Simulation summary

transition-state theory on r2SCAN+rVV10 predicts that the reaction [C4H7O]* + HfCl4 → Cl* + [C4H7O]HfCl3* at a full inhibitor layer of butanal (bound by butanal → C4H7O* + ½ H2; 5.6 per nm²), less one molecule per cell, on bare (100) face of TiN (1.78 nm² cell, gas at 10 Pa) (remark: not checked against measurements; from a constrained structure, not a true saddle; the rate leaves out the wait in a deeper state, so may be far too fast; the top may be a constrained point on the way into the layer; the top of the way in, as none of the reaction's own was located; with estimated vibrations) has an Arrhenius activation energy for reaction from the adsorbed state (250 °C) of 0.17 eV and a log10 of the reactive sticking probability at 250 °C of -2.9.
optB88-vdW//r2SCAN+rVV10 gives the reaction N-H* + Ru(tmm)(CO)3 → N-Ru(CO)3(tmm·H)* (Ru(tmm)(CO)3 = tricarbonyl(trimethylenemethane)ruthenium) on Si(100)-(2×1), with one NH2 and one H on each dimer, and every NH2 on the same side of the row (1.18 nm² cell) (remark: r2SCAN+rVV10 missed its lab check on barriers; the saddle may be that of another motion) an energy barrier with respect to the adsorbed state of 1.02 eV and an E_TS relative to the separated reactants of 0.39 eV.
transition-state theory on r2SCAN+rVV10 gives the reaction Hf(NO3)4 → Hf(NO3)3* + NO3* at a full inhibitor layer of aniline (bound by aniline + OH* → C6H6N* + H2O; 4.2 per nm²), less one molecule per cell, on amorphous HfO2 surface with an OH density of 6.7 nm⁻² (1.19 nm² cell, gas at 10 Pa) (remark: not checked against measurements; from a constrained structure, not a true saddle; one patch of a glass that a learned potential made; the product can fall back, so it assumes a further step that takes 1 s; with estimated vibrations) a lg(r_net / s⁻¹) per site, competing pathways excluded, T = 150 °C of -6.4, a lg(r_net / s⁻¹) per site, competing pathways excluded, T = 250 °C of -8.2 and a lg(r_net / s⁻¹) per site, competing pathways excluded, T = 350 °C of -9.5.
r2SCAN+rVV10 predicts that the reaction AlMe2(OiPr) → AlC4H10O* + CH3* (AlMe2(OiPr) = isopropoxodimethylaluminium) at a full inhibitor layer of aniline (bound by aniline → C6H6N* + ½ H2; 2.7 per nm²) on pristine W(110) (1.48 nm² cell) (remark: an unconfirmed saddle; the inhibitors move aside, over an unknown barrier) has a partial charge of the reacting W atom at the transition state from Bader analysis of 0.22 e, a partial charge of the reacting Al atom at the transition state from Bader analysis of 2.19 e and a partial charge of the reacting C atom at the transition state from Bader analysis of -0.65 e.
r2SCAN+rVV10 gives tris(acetylacetonato)rhodium adsorbed on a full inhibitor layer of aniline (bound by aniline → C6H6N* + ½ H2; 1.9 per nm²) on pristine Ru(0001) (1.57 nm² cell) a shortest hydrogen–ruthenium distance, from the molecule to the surface of 2.60 Å, a height of the precursor Rh atom above the topmost heavy atom of the undisturbed layer of 3.9 Å and a net Bader charge of the adsorbed molecule of -0.06 e.
r2SCAN+rVV10 gives the reaction [C7H5O2]* + MoCl5 → Cl* + [C7H5O2]MoCl4 at a full inhibitor layer of benzoic acid (bound by PhCOOH + OH* → C7H5O2* + H2O; 3.4 per nm²), less one molecule per cell, on amorphous SiO2 surface with an OH density of 4.1 nm⁻² (1.45 nm² cell) (remark: not checked against measurements; one patch of a glass that a learned potential made; the slab has a lower form) an E_TS relative to the separated reactants of 0.88 eV, an energy barrier with respect to the adsorbed state of 2.20 eV, a final-state energy with products adsorbed, relative to reactants at infinite separation of -0.42 eV and a net reaction energy with reactants and products at infinite separation of 0.19 eV.
r2SCAN+rVV10 predicts that the reaction AlCl3 → AlCl2* + Cl* at a full inhibitor layer of aniline (bound by aniline → C6H6N* + ½ H2; 2.6 per nm²) on pristine Mo(110) (1.54 nm² cell) (remark: the inhibitors move aside, over an unknown barrier) has an Al–Cl distance of the forming or breaking bond in the activated complex of 2.66 Å, an Al–Mo distance of the forming or breaking bond in the activated complex of 3.10 Å and a Cl–Mo distance of the forming or breaking bond in the activated complex of 2.62 Å.
r2SCAN+rVV10 gives the reaction butanal → butanal* (bound by its C and its O, with one of the surface's OH pulled off it and onto the C in the product's settled form) on amorphous Al2O3 surface with an OH density of 7.2 nm⁻² (1.11 nm² cell) (remark: this method missed its lab check on barriers; one patch of a glass that a learned potential made; the slab has a lower form) an E_TS relative to the separated reactants of 0.22 eV.
transition-state theory on r2SCAN+rVV10 gives Mo(CO)6 adsorbed on Cl(0.5 ML, fourfold hollow)/Cu(100) in a c(2×2) structure (1.01 nm² cell, gas at 10 Pa) (remark: not checked against measurements) a log10(equilibrium coverage) of the molecularly adsorbed species at 250 °C, as a fraction of sites and with reactions neglected of -9.4.
HSE06-D3(BJ)//r2SCAN+rVV10 predicts that bis(ethylcyclopentadienyl)ruthenium adsorbed on a full inhibitor layer of butylphosphonic acid (bound by BuPO3H2 + OH* → PC4H10O3* + H2O; 3.4 per nm²), less one molecule per cell, on amorphous MoO3, OH coverage 4.1 nm⁻² (native MoOx model) (1.46 nm² cell) (remark: not checked against measurements; its electronic state is in doubt; may be too low, as electrons probably enter the slab's coarsely sampled conduction band; one patch of a glass that a learned potential made; the reference layer relaxed to a lower form) has a molecular ΔE_ads (negative for binding) of -0.94 eV.
HSE06-D3(BJ)//r2SCAN+rVV10 predicts that the reaction RuEt(CO)2* + H2 → RuH(CO)2* + C2H6 on Cu2O(100) with 5.6 bridging OH per nm² (a model of copper's native oxide), carrying the product of O-H* + RuCpEt(CO)2 → O-RuEt(CO)2* + CpH (1.43 nm² cell) (remark: not checked against measurements; its electronic state is in doubt; the path was followed in a higher electronic state; the precursor's own reaction is doubtful) has a final-state energy with products adsorbed, relative to reactants at infinite separation of 0.11 eV and an E_des of the gaseous product of 0.36 eV.
transition-state theory on HSE06-D3(BJ)//r2SCAN+rVV10 predicts that bis(acetylacetonato)dicarbonylruthenium adsorbed on amorphous Si3N4 with surface densities of 4.3 NH2 and 4.3 NH per nm² (2.33 nm² cell, gas at 10 Pa) (remark: not checked against measurements; one patch of a glass that a learned potential made; the slab has a lower form) has a log10(equilibrium coverage) of the molecularly adsorbed species at 250 °C, as a fraction of sites and with reactions neglected of -5.4.
HSE06-D3(BJ)//r2SCAN+rVV10 predicts that the reaction O-H* + HfCl4 → O-HfCl3* + HCl at a full inhibitor layer of (dimethylamino)trimethylsilane (bound by SiMe3(NMe2) + H* → SiC3H9* + C2H7N; 2.3 per nm²), less one molecule per cell, on hydroxylated rutile SnO2(110) with terminal and bridging OH at 4.7 and 4.7 per nm² respectively (1.29 nm² cell) (remark: not checked against measurements; sensitive to the slab's thickness) has a final-state energy with products adsorbed, relative to reactants at infinite separation of -1.40 eV and a net reaction energy with reactants and products at infinite separation of -1.17 eV.
transition-state theory on optB88-vdW//r2SCAN+rVV10 gives MoCl5 adsorbed on a full inhibitor layer of aniline (bound by aniline + OH* → C6H6N* + H2O; 3.8 per nm²), less one molecule per cell, on disordered RuO2 layer on Ru(0001), with 3.8 OH per nm² (a model of ruthenium's native oxide) (1.57 nm² cell) (remark: not checked against measurements; its electronic state is in doubt; one patch of a glass that a learned potential made; with estimated vibrations) an activation energy for molecular desorption from the Arrhenius equation at 400 °C of 1.44 eV, a 250 °C rate constant for desorption as the intact molecule, as log10(k/s⁻¹) of 5.1, a 400 °C rate constant for desorption as the intact molecule, as log10(k/s⁻¹) of 8.2 and a 550 °C rate constant for desorption as the intact molecule, as log10(k/s⁻¹) of 10.2.
transition-state theory on HSE06-D3(BJ)//r2SCAN+rVV10 gives the reaction MoO2(acac)* + H2 → (MoO2(acac)·H2)* (with its H-H bond parted) on amorphous TiO2 with 4.1 OH per nm² after the reaction O-H* + MoO2(acac)2 → O-MoO2(acac)* + Hacac (1.46 nm² cell, gas at 10 Pa) (remark: not checked against measurements; one patch of a glass that a learned potential made; the precursor's own reaction is doubtful; with estimated vibrations) a log10 of the rate constant from the adsorbed state in s⁻¹ at 250 °C of -8.0.
optB88-vdW//r2SCAN+rVV10 predicts that the reaction Ge-H* + MoF6 → Ge-F* + MoHF5 on H/Ge(100)-(2×1) at one H per dimer atom (1.28 nm² cell) (remark: not checked against measurements) has a final-state energy with products adsorbed, relative to reactants at infinite separation of 0.09 eV, a net reaction energy with reactants and products at infinite separation of 0.90 eV and an E_des of the gaseous product of 0.81 eV.
optB88-vdW//r2SCAN+rVV10 gives the reaction Ru(EtCp)2 → Ru(EtCp)* + EtCp* (Ru(EtCp)2 = bis(ethylcyclopentadienyl)ruthenium) at a full inhibitor layer of aniline (bound by aniline → aniline*; 1.3 per nm²) on pristine Ir(111) (1.59 nm² cell) (remark: not checked against measurements) a final-state energy with products adsorbed, relative to reactants at infinite separation of -1.86 eV.
optB88-vdW//r2SCAN+rVV10 predicts that the reaction GeCl4 → GeCl3* + Cl* on Si0.5Ge0.5(100)(2×1) at 1 ML H coverage (one H on each dimer atom) (1.22 nm² cell) (remark: not checked against measurements; one random arrangement of the alloy; other bonds change too) has a final-state energy with products adsorbed, relative to reactants at infinite separation of -0.90 eV.